Relaxed structures from a DFT study of an adlayer of CH3C on Al-terminated NiAl(100)

They can include metastable forms and reference structures, such as a clean host or a free molecule. Learned potentials proposed many of the starting structures, and made any amorphous part.

A slab (Al48C12H18Ni36), relaxed in rev-vdW-DF2 with the first 48 atoms held:
114
Lattice="10.3862 0 0 -3.9947 9.5872 0 0 0 25" pbc="T T F"
Al 1.997 0.4 6
Al 5.992 1.198 6
Al -0.399 1.997 6
Al 3.595 2.796 6
Al 7.59 3.595 6
Al 1.198 4.394 6
Al 5.193 5.193 6
Al -1.198 5.992 6
Al 2.796 6.791 6
Al 6.791 7.59 6
Al 0.399 8.389 6
Al 4.394 9.188 6
Ni 0 0 7.44
Ni 3.995 0.799 7.44
Ni 7.989 1.598 7.44
Ni 1.598 2.397 7.44
Ni 5.593 3.196 7.44
Ni -0.799 3.995 7.44
Ni 3.196 4.794 7.44
Ni 7.19 5.593 7.44
Ni 0.799 6.392 7.44
Ni 4.794 7.19 7.44
Ni -1.598 7.989 7.44
Ni 2.397 8.788 7.44
Al 1.997 0.4 8.881
Al 5.992 1.198 8.881
Al -0.399 1.997 8.881
Al 3.595 2.796 8.881
Al 7.59 3.595 8.881
Al 1.198 4.394 8.881
Al 5.193 5.193 8.881
Al -1.198 5.992 8.881
Al 2.796 6.791 8.881
Al 6.791 7.59 8.881
Al 0.399 8.389 8.881
Al 4.394 9.188 8.881
Ni 0 0 10.321
Ni 3.995 0.799 10.321
Ni 7.989 1.598 10.321
Ni 1.598 2.397 10.321
Ni 5.593 3.196 10.321
Ni -0.799 3.995 10.321
Ni 3.196 4.794 10.321
Ni 7.19 5.593 10.321
Ni 0.799 6.392 10.321
Ni 4.794 7.19 10.321
Ni -1.598 7.989 10.321
Ni 2.397 8.788 10.321
Al 2.006 0.373 11.746
Al -0.369 2.074 11.741
Al 3.622 2.799 11.746
Al 1.139 4.336 11.741
Al 6.044 1.216 11.77
Al 7.57 3.667 11.84
Al -1.272 5.983 11.841
Al 2.842 6.835 11.766
Al 0.404 8.334 11.77
Al 4.371 9.128 11.766
Al 5.227 5.244 11.856
Al 6.757 7.539 11.856
Ni 4.064 0.753 12.948
Ni 10.341 0.081 12.973
Ni 8.115 1.585 12.991
Ni 3.104 4.803 12.973
Ni 0.859 6.281 12.991
Ni 1.661 2.355 13.177
Ni 5.555 3.199 13.261
Ni -1.615 8.023 13.261
Ni 2.363 8.811 13.256
Ni -0.872 4.043 13.392
Ni 4.633 7.298 13.556
Ni 7.175 5.603 13.767
Al 7.617 3.267 14.749
Al 4.956 5.14 14.711
Al 6.749 7.83 14.711
Al 2.037 0.449 14.76
Al 5.766 1.196 14.804
Al -0.251 1.869 14.815
Al 3.565 2.741 14.76
Al 1.375 4.307 14.816
Al -0.884 6.092 14.75
Al 2.556 6.675 14.812
Al 0.314 8.598 14.804
Al 4.41 9.455 14.813
C -0.402 3.731 15.5
C 0.213 0.033 15.754
C 3.855 0.892 15.763
C 7.47 1.471 15.798
C 3.249 4.585 15.754
C 0.717 6.92 15.798
C -1.014 4.138 16.852
H 8.34 3.774 17.022
H -1.074 5.231 17.024
C 3.797 0.931 17.314
C 7.511 1.433 17.337
C 3.334 4.6 17.303
C 0.768 6.897 17.338
C -3.762 9.536 17.304
H 7.184 0.454 17.735
H 2.929 1.507 17.679
H 8.516 1.616 17.747
H -0.409 3.733 17.685
H 4.222 4.052 17.665
H 3.408 5.622 17.712
H 0.986 5.899 17.748
H 1.548 7.575 17.735
H -2.914 8.928 17.665
H 5.71 9.074 17.714
H 0.332 0.941 17.78
H 4.693 1.399 17.754
H 6.848 2.194 17.79
H 2.457 4.127 17.78
H -0.189 7.218 17.791
H -0.279 9.512 17.755

A slab (Al48C12H18Ni36), relaxed in rev-vdW-DF2 with the first 48 atoms held:
114
Lattice="10.3862 0 0 -3.9947 9.5872 0 0 0 25" pbc="T T F"
Al 1.997 0.4 6
Al 5.992 1.198 6
Al -0.399 1.997 6
Al 3.595 2.796 6
Al 7.59 3.595 6
Al 1.198 4.394 6
Al 5.193 5.193 6
Al -1.198 5.992 6
Al 2.796 6.791 6
Al 6.791 7.59 6
Al 0.399 8.389 6
Al 4.394 9.188 6
Ni 0 0 7.44
Ni 3.995 0.799 7.44
Ni 7.989 1.598 7.44
Ni 1.598 2.397 7.44
Ni 5.593 3.196 7.44
Ni -0.799 3.995 7.44
Ni 3.196 4.794 7.44
Ni 7.19 5.593 7.44
Ni 0.799 6.392 7.44
Ni 4.794 7.19 7.44
Ni -1.598 7.989 7.44
Ni 2.397 8.788 7.44
Al 1.997 0.4 8.881
Al 5.992 1.198 8.881
Al -0.399 1.997 8.881
Al 3.595 2.796 8.881
Al 7.59 3.595 8.881
Al 1.198 4.394 8.881
Al 5.193 5.193 8.881
Al -1.198 5.992 8.881
Al 2.796 6.791 8.881
Al 6.791 7.59 8.881
Al 0.399 8.389 8.881
Al 4.394 9.188 8.881
Ni 0 0 10.321
Ni 3.995 0.799 10.321
Ni 7.989 1.598 10.321
Ni 1.598 2.397 10.321
Ni 5.593 3.196 10.321
Ni -0.799 3.995 10.321
Ni 3.196 4.794 10.321
Ni 7.19 5.593 10.321
Ni 0.799 6.392 10.321
Ni 4.794 7.19 10.321
Ni -1.598 7.989 10.321
Ni 2.397 8.788 10.321
Al 5.965 1.196 11.746
Al -0.43 1.92 11.742
Al 7.582 3.621 11.746
Al 4.454 9.245 11.741
Al 2.018 0.328 11.841
Al 3.543 2.779 11.769
Al 1.222 4.454 11.766
Al 5.189 5.248 11.77
Al 2.75 6.746 11.766
Al 6.865 7.599 11.841
Al -1.164 6.043 11.857
Al 0.366 8.338 11.857
Ni 5.524 3.241 12.948
Ni 1.473 2.409 12.991
Ni -0.754 3.913 12.973
Ni 4.734 7.301 12.991
Ni 2.49 8.778 12.973
Ni 7.926 1.64 13.176
Ni 4.033 0.796 13.261
Ni 3.23 4.77 13.256
Ni 7.208 5.559 13.261
Ni -3.921 9.538 13.392
Ni 0.961 6.283 13.557
Ni -1.581 7.979 13.767
Al -1.156 5.752 14.711
Al 0.638 8.442 14.711
Al 1.97 0.727 14.75
Al 6.023 1.254 14.76
Al -0.547 2.125 14.814
Al 3.823 2.798 14.804
Al 7.552 3.546 14.76
Al 1.184 4.126 14.813
Al 5.279 4.983 14.803
Al 3.038 6.907 14.812
Al 6.477 7.489 14.75
Al 4.218 9.274 14.815
C 9.991 0.263 15.499
C 2.12 2.523 15.799
C 5.734 3.102 15.762
C -1.01 3.962 15.754
C 4.877 6.66 15.799
C 2.345 8.997 15.754
C -3.78 9.443 16.851
H 1.248 0.219 17.022
H 6.666 8.35 17.022
C 2.083 2.561 17.339
C 5.796 3.064 17.314
C -1.027 4.043 17.303
C 4.827 6.68 17.339
C 2.261 8.981 17.303
H 9.997 0.26 17.684
H 6.654 2.472 17.675
H 2.411 3.54 17.735
H -0.11 4.5 17.712
H -1.872 4.654 17.668
H 4.05 5.999 17.734
H 2.187 7.959 17.712
H 1.373 9.529 17.666
H 2.748 1.8 17.789
H 1.079 2.378 17.752
H 4.894 2.615 17.758
H -1.129 3.051 17.778
H 5.9 4.069 17.753
H 5.785 6.36 17.79
H 4.607 7.677 17.751
H 3.138 9.454 17.78

A slab (Al48C12H18Ni36), relaxed in rev-vdW-DF2 with the first 48 atoms held:
114
Lattice="10.3862 0 0 -3.9947 9.5872 0 0 0 25" pbc="T T F"
Al 1.997 0.4 6
Al 5.992 1.198 6
Al -0.399 1.997 6
Al 3.595 2.796 6
Al 7.59 3.595 6
Al 1.198 4.394 6
Al 5.193 5.193 6
Al -1.198 5.992 6
Al 2.796 6.791 6
Al 6.791 7.59 6
Al 0.399 8.389 6
Al 4.394 9.188 6
Ni 0 0 7.44
Ni 3.995 0.799 7.44
Ni 7.989 1.598 7.44
Ni 1.598 2.397 7.44
Ni 5.593 3.196 7.44
Ni -0.799 3.995 7.44
Ni 3.196 4.794 7.44
Ni 7.19 5.593 7.44
Ni 0.799 6.392 7.44
Ni 4.794 7.19 7.44
Ni -1.598 7.989 7.44
Ni 2.397 8.788 7.44
Al 1.997 0.4 8.881
Al 5.992 1.198 8.881
Al -0.399 1.997 8.881
Al 3.595 2.796 8.881
Al 7.59 3.595 8.881
Al 1.198 4.394 8.881
Al 5.193 5.193 8.881
Al -1.198 5.992 8.881
Al 2.796 6.791 8.881
Al 6.791 7.59 8.881
Al 0.399 8.389 8.881
Al 4.394 9.188 8.881
Ni 0 0 10.321
Ni 3.995 0.799 10.321
Ni 7.989 1.598 10.321
Ni 1.598 2.397 10.321
Ni 5.593 3.196 10.321
Ni -0.799 3.995 10.321
Ni 3.196 4.794 10.321
Ni 7.19 5.593 10.321
Ni 0.799 6.392 10.321
Ni 4.794 7.19 10.321
Ni -1.598 7.989 10.321
Ni 2.397 8.788 10.321
Al 3.61 2.769 11.736
Al 1.235 4.445 11.685
Al 5.224 5.19 11.736
Al 2.764 6.738 11.685
Al 5.998 1.135 11.795
Al -0.452 1.963 11.792
Al 7.651 3.614 11.795
Al 4.406 9.249 11.791
Al 1.952 0.34 11.857
Al -1.217 6.083 11.877
Al 6.829 7.654 11.857
Al 0.309 8.372 11.877
Ni 1.55 2.469 12.92
Ni 4.709 7.207 12.921
Ni 5.647 3.159 12.968
Ni -0.632 4.064 13.043
Ni 2.398 8.607 13.043
Ni 3.279 4.739 13.175
Ni 3.959 0.857 13.274
Ni 7.937 1.632 13.311
Ni 7.123 5.602 13.273
Ni 0.932 6.303 13.299
Ni 10.168 0.145 13.618
Ni -1.876 8.175 13.849
Al 1.891 0.803 14.695
Al 1.353 4.281 14.663
Al 2.961 6.692 14.664
Al 6.379 7.532 14.696
Al 5.875 1.403 14.846
Al 3.643 2.862 14.79
Al 7.356 3.624 14.846
Al 5.151 5.123 14.79
Al -1.169 5.754 14.807
Al 0.631 8.454 14.808
Al -0.411 2.308 14.865
Al 4.102 9.079 14.867
C -0.958 7.563 15.607
C 1.795 2.569 15.787
C 5.451 3.29 15.803
C -1.316 3.898 15.822
C 4.713 6.942 15.787
C 2.286 9.303 15.824
C -1.407 7.861 17.035
C 1.834 2.518 17.332
C -1.19 4.096 17.345
C 4.776 6.926 17.332
H -2.416 7.47 17.276
H -1.432 8.942 17.279
C 2.151 9.113 17.347
C 5.441 3.294 17.355
H 2.623 1.839 17.701
H -0.183 4.425 17.651
H -1.894 4.859 17.723
H 5.703 6.453 17.701
H 2.237 8.058 17.655
H 1.175 9.468 17.724
H 0.886 2.161 17.767
H 5.359 2.278 17.773
H 2.035 3.508 17.778
H 6.359 3.735 17.776
H 4.596 3.873 17.764
H 3.936 6.366 17.78
H -0.717 7.398 17.765
H 4.748 7.939 17.767
H 6.924 0.08 17.905
H 8.986 3.164 17.903

A slab (Al48C12H18Ni36), relaxed in rev-vdW-DF2 with the first 48 atoms held:
114
Lattice="10.3862 0 0 -3.9947 9.5872 0 0 0 25" pbc="T T F"
Al 1.997 0.4 6
Al 5.992 1.198 6
Al -0.399 1.997 6
Al 3.595 2.796 6
Al 7.59 3.595 6
Al 1.198 4.394 6
Al 5.193 5.193 6
Al -1.198 5.992 6
Al 2.796 6.791 6
Al 6.791 7.59 6
Al 0.399 8.389 6
Al 4.394 9.188 6
Ni 0 0 7.44
Ni 3.995 0.799 7.44
Ni 7.989 1.598 7.44
Ni 1.598 2.397 7.44
Ni 5.593 3.196 7.44
Ni -0.799 3.995 7.44
Ni 3.196 4.794 7.44
Ni 7.19 5.593 7.44
Ni 0.799 6.392 7.44
Ni 4.794 7.19 7.44
Ni -1.598 7.989 7.44
Ni 2.397 8.788 7.44
Al 1.997 0.4 8.881
Al 5.992 1.198 8.881
Al -0.399 1.997 8.881
Al 3.595 2.796 8.881
Al 7.59 3.595 8.881
Al 1.198 4.394 8.881
Al 5.193 5.193 8.881
Al -1.198 5.992 8.881
Al 2.796 6.791 8.881
Al 6.791 7.59 8.881
Al 0.399 8.389 8.881
Al 4.394 9.188 8.881
Ni 0 0 10.321
Ni 3.995 0.799 10.321
Ni 7.989 1.598 10.321
Ni 1.598 2.397 10.321
Ni 5.593 3.196 10.321
Ni -0.799 3.995 10.321
Ni 3.196 4.794 10.321
Ni 7.19 5.593 10.321
Ni 0.799 6.392 10.321
Ni 4.794 7.19 10.321
Ni -1.598 7.989 10.321
Ni 2.397 8.788 10.321
Al 2.005 0.374 11.746
Al -0.369 2.074 11.742
Al 3.623 2.799 11.746
Al 1.139 4.336 11.741
Al 6.044 1.216 11.77
Al 7.57 3.667 11.841
Al -1.272 5.983 11.84
Al 2.842 6.835 11.766
Al 0.404 8.334 11.769
Al 4.371 9.128 11.766
Al 5.227 5.244 11.856
Al 6.757 7.539 11.856
Ni 4.063 0.752 12.948
Ni 10.341 0.081 12.973
Ni 8.114 1.585 12.991
Ni 3.103 4.804 12.973
Ni 0.859 6.281 12.991
Ni 1.661 2.355 13.177
Ni 5.556 3.199 13.262
Ni -1.614 8.023 13.26
Ni 2.363 8.811 13.256
Ni -0.871 4.044 13.392
Ni 4.633 7.298 13.556
Ni 7.175 5.601 13.767
Al 4.955 5.14 14.711
Al -0.885 6.093 14.749
Al 6.75 7.829 14.711
Al 2.038 0.449 14.76
Al 5.766 1.196 14.804
Al -0.25 1.867 14.815
Al 3.564 2.742 14.76
Al 7.62 3.265 14.752
Al 1.373 4.307 14.816
Al 2.555 6.674 14.812
Al 0.315 8.598 14.804
Al 4.409 9.454 14.813
C -0.404 3.729 15.5
C 0.215 0.032 15.754
C 3.856 0.893 15.762
C 7.468 1.47 15.8
C 3.247 4.585 15.754
C 0.716 6.919 15.798
C -1.016 4.136 16.852
H 8.336 3.775 17.02
H -1.075 5.229 17.024
C 3.797 0.934 17.314
C 7.503 1.429 17.34
C 3.332 4.601 17.303
C 0.766 6.895 17.338
C -3.763 9.533 17.303
H 7.171 0.451 17.734
H 2.921 1.499 17.676
H -0.414 3.729 17.685
H 4.223 4.058 17.665
H 3.4 5.623 17.712
H 0.981 5.896 17.747
H 1.545 7.571 17.736
H -2.914 8.926 17.666
H 5.709 9.069 17.71
H 0.327 0.937 17.781
H 4.686 1.416 17.753
H 8.507 1.608 17.755
H 6.84 2.192 17.791
H 2.458 4.122 17.779
H -0.192 7.217 17.789
H -0.265 9.515 17.757

A slab (Al48C14H21Ni36), relaxed in rev-vdW-DF2 with the first 48 atoms held:
119
Lattice="10.3862 0 0 -3.9947 9.5872 0 0 0 25" pbc="T T F"
Al 1.997 0.4 6
Al 5.992 1.198 6
Al -0.399 1.997 6
Al 3.595 2.796 6
Al 7.59 3.595 6
Al 1.198 4.394 6
Al 5.193 5.193 6
Al -1.198 5.992 6
Al 2.796 6.791 6
Al 6.791 7.59 6
Al 0.399 8.389 6
Al 4.394 9.188 6
Ni 0 0 7.44
Ni 3.995 0.799 7.44
Ni 7.989 1.598 7.44
Ni 1.598 2.397 7.44
Ni 5.593 3.196 7.44
Ni -0.799 3.995 7.44
Ni 3.196 4.794 7.44
Ni 7.19 5.593 7.44
Ni 0.799 6.392 7.44
Ni 4.794 7.19 7.44
Ni -1.598 7.989 7.44
Ni 2.397 8.788 7.44
Al 1.997 0.4 8.881
Al 5.992 1.198 8.881
Al -0.399 1.997 8.881
Al 3.595 2.796 8.881
Al 7.59 3.595 8.881
Al 1.198 4.394 8.881
Al 5.193 5.193 8.881
Al -1.198 5.992 8.881
Al 2.796 6.791 8.881
Al 6.791 7.59 8.881
Al 0.399 8.389 8.881
Al 4.394 9.188 8.881
Ni 0 0 10.321
Ni 3.995 0.799 10.321
Ni 7.989 1.598 10.321
Ni 1.598 2.397 10.321
Ni 5.593 3.196 10.321
Ni -0.799 3.995 10.321
Ni 3.196 4.794 10.321
Ni 7.19 5.593 10.321
Ni 0.799 6.392 10.321
Ni 4.794 7.19 10.321
Ni -1.598 7.989 10.321
Ni 2.397 8.788 10.321
Al 1.992 0.362 11.743
Al 6.04 1.238 11.737
Al 3.613 2.856 11.737
Al 0.368 8.369 11.743
Al -0.377 2.061 11.758
Al 1.137 4.351 11.774
Al -1.258 5.949 11.837
Al 2.847 6.836 11.758
Al 6.775 7.518 11.837
Al 4.378 9.114 11.774
Al 7.589 3.639 11.853
Al 5.233 5.209 11.853
Ni 4.03 0.852 12.915
Ni 10.339 0.046 12.991
Ni 8.098 1.514 13.037
Ni 3.077 4.862 13.037
Ni 0.86 6.366 12.991
Ni 1.689 2.333 13.129
Ni 2.303 8.848 13.129
Ni 5.567 3.159 13.24
Ni -1.616 7.963 13.24
Ni -0.838 3.986 13.419
Ni 4.8 7.151 13.419
Ni 7.148 5.53 13.772
Al 2.097 0.372 14.719
Al -0.958 6.026 14.738
Al 6.73 7.825 14.738
Al 0.335 8.47 14.719
Al 5.808 1.09 14.782
Al -0.118 1.911 14.782
Al 3.565 2.585 14.782
Al 7.587 3.264 14.756
Al 4.888 5.063 14.757
Al 2.608 7.017 14.782
Al 1.447 4.588 14.995
Al 4.478 9.492 14.995
C -0.306 3.751 15.492
C 4.378 7.552 15.492
C 0.32 0.1 15.72
C 3.927 0.698 15.715
C 0.768 6.726 15.72
C 7.45 1.522 15.828
C 3.333 4.267 15.829
C -0.99 4.122 16.819
C 4.984 7.064 16.819
H 8.362 3.743 16.939
H 5.031 5.963 16.939
H -1.082 5.214 17.005
H 6.027 7.398 17.005
C 0.339 0.193 17.27
C 3.892 0.645 17.267
C 0.846 6.778 17.27
C 7.454 1.489 17.371
C 3.301 4.256 17.372
H 0.608 1.207 17.619
H 1.678 7.418 17.618
H -0.673 9.365 17.638
H 4.899 0.567 17.704
H 3.42 1.539 17.704
H -0.421 3.719 17.678
H 0.998 5.789 17.729
H -0.076 7.191 17.717
H 4.393 7.435 17.678
H -2.917 9.09 17.717
H 5.76 9.537 17.73
H 7.218 0.482 17.763
H 8.425 1.771 17.808
H 6.703 2.179 17.8
H 2.463 3.651 17.764
H 4.227 3.828 17.8
H 3.19 5.26 17.81

A slab (Al48C14H21Ni36), relaxed in rev-vdW-DF2 with the first 48 atoms held:
119
Lattice="10.3862 0 0 -3.9947 9.5872 0 0 0 25" pbc="T T F"
Al 1.997 0.4 6
Al 5.992 1.198 6
Al -0.399 1.997 6
Al 3.595 2.796 6
Al 7.59 3.595 6
Al 1.198 4.394 6
Al 5.193 5.193 6
Al -1.198 5.992 6
Al 2.796 6.791 6
Al 6.791 7.59 6
Al 0.399 8.389 6
Al 4.394 9.188 6
Ni 0 0 7.44
Ni 3.995 0.799 7.44
Ni 7.989 1.598 7.44
Ni 1.598 2.397 7.44
Ni 5.593 3.196 7.44
Ni -0.799 3.995 7.44
Ni 3.196 4.794 7.44
Ni 7.19 5.593 7.44
Ni 0.799 6.392 7.44
Ni 4.794 7.19 7.44
Ni -1.598 7.989 7.44
Ni 2.397 8.788 7.44
Al 1.997 0.4 8.881
Al 5.992 1.198 8.881
Al -0.399 1.997 8.881
Al 3.595 2.796 8.881
Al 7.59 3.595 8.881
Al 1.198 4.394 8.881
Al 5.193 5.193 8.881
Al -1.198 5.992 8.881
Al 2.796 6.791 8.881
Al 6.791 7.59 8.881
Al 0.399 8.389 8.881
Al 4.394 9.188 8.881
Ni 0 0 10.321
Ni 3.995 0.799 10.321
Ni 7.989 1.598 10.321
Ni 1.598 2.397 10.321
Ni 5.593 3.196 10.321
Ni -0.799 3.995 10.321
Ni 3.196 4.794 10.321
Ni 7.19 5.593 10.321
Ni 0.799 6.392 10.321
Ni 4.794 7.19 10.321
Ni -1.598 7.989 10.321
Ni 2.397 8.788 10.321
Al 1.947 0.413 11.715
Al 6.019 1.15 11.737
Al -0.37 2.082 11.719
Al 3.619 2.767 11.703
Al 4.338 9.143 11.741
Al 1.155 4.414 11.805
Al 5.279 5.237 11.837
Al 2.804 6.787 11.786
Al 6.77 7.617 11.779
Al 0.403 8.289 11.766
Al 7.605 3.688 11.856
Al -1.219 5.991 11.941
Ni 3.976 0.712 12.926
Ni 3.225 4.731 12.939
Ni 10.232 0.161 13
Ni 8.039 1.629 12.995
Ni 1.712 2.379 13.164
Ni 5.601 3.062 13.154
Ni -1.635 8.162 13.157
Ni 2.328 8.753 13.233
Ni -0.746 3.846 13.386
Ni 4.797 7.261 13.4
Ni 0.927 6.311 13.464
Ni 7.185 6.016 13.562
Al 3.714 2.762 14.714
Al 5.257 4.992 14.682
Al 2.962 6.503 14.718
Al 6.778 8.088 14.685
Al 0.292 8.593 14.72
Al 4.184 9.259 14.665
Al 2.163 0.579 14.817
Al 5.9 1.16 14.763
Al 1.47 4.24 14.806
Al 7.646 3.273 14.903
Al -1.217 5.671 14.892
Al -0.469 1.641 15.062
C -0.284 3.597 15.519
C 7.146 5.128 15.518
C 0.307 6.791 15.504
C 3.418 4.652 15.742
C 4.052 0.918 15.754
C 7.705 1.343 15.782
C 0.562 0.064 15.942
C 6.988 5.787 16.918
C 0.985 6.708 16.878
H 1.94 7.283 16.945
C -0.683 3.876 16.998
H 6.115 6.466 16.989
H 1.231 5.691 17.225
H -2.528 6.394 17.237
C 4.021 0.938 17.305
C 7.634 1.199 17.328
H 8.736 3.44 17.295
C 3.578 4.578 17.285
H -0.74 4.942 17.28
C -3.399 9.508 17.469
H 7.173 0.241 17.631
H 4.481 4.013 17.578
H 3.068 1.332 17.695
H 4.819 1.565 17.732
H 0.077 3.429 17.667
H 6.845 5.024 17.703
H 3.667 5.575 17.75
H 0.328 7.151 17.651
H 0.15 9.518 17.738
H 8.625 1.233 17.806
H 7.031 1.999 17.795
H 2.726 4.072 17.775
H -2.545 8.893 17.808
H 6.078 9.018 17.862
H 0.684 0.891 17.99

A slab (Al48C14H21Ni36), relaxed in rev-vdW-DF2 with the first 48 atoms held:
119
Lattice="10.3862 0 0 -3.9947 9.5872 0 0 0 25" pbc="T T F"
Al 1.997 0.4 6
Al 5.992 1.198 6
Al -0.399 1.997 6
Al 3.595 2.796 6
Al 7.59 3.595 6
Al 1.198 4.394 6
Al 5.193 5.193 6
Al -1.198 5.992 6
Al 2.796 6.791 6
Al 6.791 7.59 6
Al 0.399 8.389 6
Al 4.394 9.188 6
Ni 0 0 7.44
Ni 3.995 0.799 7.44
Ni 7.989 1.598 7.44
Ni 1.598 2.397 7.44
Ni 5.593 3.196 7.44
Ni -0.799 3.995 7.44
Ni 3.196 4.794 7.44
Ni 7.19 5.593 7.44
Ni 0.799 6.392 7.44
Ni 4.794 7.19 7.44
Ni -1.598 7.989 7.44
Ni 2.397 8.788 7.44
Al 1.997 0.4 8.881
Al 5.992 1.198 8.881
Al -0.399 1.997 8.881
Al 3.595 2.796 8.881
Al 7.59 3.595 8.881
Al 1.198 4.394 8.881
Al 5.193 5.193 8.881
Al -1.198 5.992 8.881
Al 2.796 6.791 8.881
Al 6.791 7.59 8.881
Al 0.399 8.389 8.881
Al 4.394 9.188 8.881
Ni 0 0 10.321
Ni 3.995 0.799 10.321
Ni 7.989 1.598 10.321
Ni 1.598 2.397 10.321
Ni 5.593 3.196 10.321
Ni -0.799 3.995 10.321
Ni 3.196 4.794 10.321
Ni 7.19 5.593 10.321
Ni 0.799 6.392 10.321
Ni 4.794 7.19 10.321
Ni -1.598 7.989 10.321
Ni 2.397 8.788 10.321
Al 1.98 0.432 11.702
Al -0.377 2.072 11.691
Al 3.607 2.759 11.703
Al 6.057 1.142 11.772
Al 7.546 3.667 11.842
Al 1.159 4.433 11.794
Al 5.259 5.231 11.848
Al 2.799 6.788 11.806
Al 6.761 7.576 11.785
Al 0.437 8.289 11.789
Al 4.334 9.148 11.782
Al -1.229 6.019 11.904
Ni 10.299 0.132 12.937
Ni 4.027 0.712 12.93
Ni 3.213 4.711 12.95
Ni 8.1 1.664 13.052
Ni -0.828 3.954 13.135
Ni -1.653 8.169 13.112
Ni 1.642 2.407 13.18
Ni 5.535 3.043 13.166
Ni 2.384 8.725 13.339
Ni 4.774 7.268 13.422
Ni 0.883 6.322 13.51
Ni 7.22 5.859 13.571
Al 6.781 7.958 14.603
Al 2.043 0.498 14.735
Al 3.597 2.742 14.722
Al 5.221 4.938 14.709
Al 2.952 6.491 14.72
Al 0.191 8.559 14.725
Al 5.76 1.137 14.828
Al -0.216 1.877 14.796
Al 1.365 4.269 14.844
Al 4.41 9.445 14.83
Al -1.207 5.515 15.006
Al 7.728 3.153 15.072
C 7.101 5.026 15.541
C 0.219 6.78 15.547
C -0.374 3.647 15.708
C 3.344 4.63 15.748
C 0.243 0.041 15.753
C 3.841 0.878 15.75
C 7.413 1.293 15.934
C 7.001 5.711 16.937
C 0.947 6.719 16.894
H 1.907 7.292 16.918
H 6.214 6.492 16.984
C -0.615 3.719 17.247
C 3.751 0.883 17.298
C 3.511 4.557 17.292
H 1.197 5.708 17.252
H -2.456 6.212 17.276
C -3.748 9.523 17.297
C 7.343 1.153 17.466
H 8.821 3.256 17.558
H 4.393 3.959 17.579
H -0.637 4.748 17.642
H 2.848 1.406 17.657
H 6.75 4.976 17.72
H 0.321 7.181 17.681
H -2.866 8.97 17.663
H 5.753 8.985 17.68
H -0.288 9.449 17.715
H 6.871 0.198 17.769
H 0.261 0.919 17.793
H 4.612 1.381 17.769
H 0.185 3.19 17.797
H 2.644 4.088 17.79
H 3.641 5.552 17.751
H 8.332 1.177 17.947
H 6.747 1.959 17.935

A slab (Al48C14H21Ni36), relaxed in rev-vdW-DF2 with the first 48 atoms held:
119
Lattice="10.3862 0 0 -3.9947 9.5872 0 0 0 25" pbc="T T F"
Al 1.997 0.4 6
Al 5.992 1.198 6
Al -0.399 1.997 6
Al 3.595 2.796 6
Al 7.59 3.595 6
Al 1.198 4.394 6
Al 5.193 5.193 6
Al -1.198 5.992 6
Al 2.796 6.791 6
Al 6.791 7.59 6
Al 0.399 8.389 6
Al 4.394 9.188 6
Ni 0 0 7.44
Ni 3.995 0.799 7.44
Ni 7.989 1.598 7.44
Ni 1.598 2.397 7.44
Ni 5.593 3.196 7.44
Ni -0.799 3.995 7.44
Ni 3.196 4.794 7.44
Ni 7.19 5.593 7.44
Ni 0.799 6.392 7.44
Ni 4.794 7.19 7.44
Ni -1.598 7.989 7.44
Ni 2.397 8.788 7.44
Al 1.997 0.4 8.881
Al 5.992 1.198 8.881
Al -0.399 1.997 8.881
Al 3.595 2.796 8.881
Al 7.59 3.595 8.881
Al 1.198 4.394 8.881
Al 5.193 5.193 8.881
Al -1.198 5.992 8.881
Al 2.796 6.791 8.881
Al 6.791 7.59 8.881
Al 0.399 8.389 8.881
Al 4.394 9.188 8.881
Ni 0 0 10.321
Ni 3.995 0.799 10.321
Ni 7.989 1.598 10.321
Ni 1.598 2.397 10.321
Ni 5.593 3.196 10.321
Ni -0.799 3.995 10.321
Ni 3.196 4.794 10.321
Ni 7.19 5.593 10.321
Ni 0.799 6.392 10.321
Ni 4.794 7.19 10.321
Ni -1.598 7.989 10.321
Ni 2.397 8.788 10.321
Al 1.988 0.393 11.714
Al 3.608 2.795 11.73
Al 5.199 5.182 11.73
Al 6.793 7.601 11.714
Al 6.026 1.194 11.783
Al -0.431 2.06 11.789
Al 7.607 3.565 11.783
Al 1.15 4.402 11.825
Al -1.129 5.977 11.813
Al 2.77 6.832 11.825
Al 0.44 8.331 11.813
Al 4.324 9.193 11.789
Ni 10.334 0.035 12.921
Ni 3.984 0.753 12.959
Ni 3.188 4.799 12.995
Ni 7.229 5.621 12.959
Ni 1.657 2.369 13.162
Ni 5.562 3.216 13.227
Ni 4.842 7.146 13.162
Ni -1.624 8.007 13.167
Ni 7.972 1.609 13.374
Ni -0.88 3.985 13.448
Ni 2.374 8.866 13.448
Ni 0.853 6.356 13.456
Al 2.035 0.382 14.695
Al 5.808 1.271 14.706
Al -0.236 1.763 14.718
Al 3.571 2.813 14.719
Al 7.452 3.737 14.706
Al 5.168 5.208 14.72
Al 6.822 7.562 14.695
Al 4.674 9.127 14.718
Al -1.399 5.974 14.818
Al 0.339 8.581 14.818
Al 1.343 4.376 14.861
Al 2.87 6.665 14.862
C -0.324 3.537 15.544
C 3.002 8.527 15.544
C 0.255 6.754 15.566
C 3.911 0.952 15.716
C 3.323 4.708 15.741
C 7.017 5.611 15.716
C -3.78 9.444 15.71
C -0.972 3.628 16.926
C 2.668 9.09 16.926
H 6.807 0.606 17.005
H 8.451 3.071 17.006
C 0.733 6.435 16.988
H 0.762 5.36 17.23
H 1.737 6.821 17.23
C 3.722 1.009 17.26
H -1.185 4.646 17.287
C 3.465 4.612 17.288
C 6.893 5.764 17.259
H 1.646 8.895 17.287
C -3.799 9.456 17.261
H 2.827 1.59 17.542
H 6.011 6.365 17.541
H 4.35 4.024 17.583
H 3.595 0.007 17.707
H 0.258 0.89 17.673
H -0.305 3.166 17.679
H 7.768 6.269 17.706
H 0.043 6.896 17.721
H 3.351 8.651 17.679
H -2.951 8.893 17.686
H 5.669 9.001 17.672
H 4.578 1.48 17.772
H 2.594 4.128 17.762
H 6.789 4.793 17.772
H 3.573 5.602 17.763
